First-principles data

Q: What does MACE-MPA-0 (machine-learned potential) give for the (010) surface plane of wurtzite-derived zinc silicon nitride (9.4 Å film)?
A: The surface formation energy is 2.05 J/m².

Q: What does DFT-LDA give for the (010) surface plane of Zr3TiN2 in Amm2 (3.8 Å film) (remark: doubtful: it includes the strain energy of another functional's geometry)?
A: The surface formation energy is 2.44 J/m².

Task: estimate the GGA-PBE result for the (001) surface plane of orthorhombic iron ditelluride (5.8 Å film) (remark: doubtful).
Answer: surface formation energy 0.95 J/m²

Task: estimate the PET-OMAD-S (machine-learned potential) result for the (001) surface plane of rock-salt zirconium carbide in Fm-3m (9.4 Å film).
Answer: surface formation energy 1.82 J/m²
In experiments on ZrC (Fm-3m), the mean surface energy is 0.9 J/m².